1. ordered ZnSe0.75S0.25 (P-43m): Boltzmann equation in r2SCAN wave-like tunneling fraction of the lattice thermal conductivity at 300 K from the Boltzmann transport equation with r2SCAN 2.00 %, r2SCAN Boltzmann-transport lattice thermal conductivity anisotropy (highest/lowest direction) at 300 K 1.00, κ_lat along the lowest-conductivity axis (T = 300 K, r²SCAN) 16.9 W/m·K, mean relative phonon linewidth at 300 K (BTE, r2SCAN) 1.30 %, r2SCAN BTE lattice thermal conductivity at 300 K, averaged over x, y and z 16.89 W/m·K
2. BaSnGeSbAs (P42), temperature: 300, bands: hse06, carriers: electrons, doping: 19: strained cells' stresses (r2SCAN) AMSET input longitudinal modulus 65 GPa
3. TiHf3B2C3 (P3m1): phonons alone in r2SCAN, at 300 K electronic mean free path ℓ at T = 300 K calculated with r²SCAN 12.9 nm
4. K2Cd3Te4 (Pnma), temperature: 300, mass of: K, mass: 204.4: Boltzmann equation in r2SCAN+rVV10, with K's mass set to 204.4 coherence fraction κ_C/(κ_P + κ_C) at 300 K from r2SCAN BTE calculations with one element's mass modified 34.32 %, 4-phonon to total scattering rate ratio τ_4ph⁻¹/τ_tot⁻¹ for heat-carrying modes with one element's mass rescaled (phonon BTE, r2SCAN, 300 K) 13.3 %, phonon MFP at 50% κ_L accumulation at 300 K from the r2SCAN BTE with the atomic mass of one element modified 14.9 nm, r2SCAN phonon thermal conductivity in the a direction at 300 K from Boltzmann transport theory with one element's mass artificially altered 0.31 W/m·K, r2SCAN lattice thermal conductivity κ_lat in the b direction at 300 K from the Boltzmann transport equation with one element's mass altered 0.37 W/m·K, c-axis lattice thermal conductivity at 300 K from the Boltzmann transport equation in r2SCAN with the atomic mass of one element altered 0.41 W/m·K